Simulation summary

- TiNb14Sn (space group P4/mmm): DFT-r2SCAN Sn 5p PDOS per atom integrated over occupied states 2.9, occupied Sn 5p band center relative to the Fermi level -3.34 eV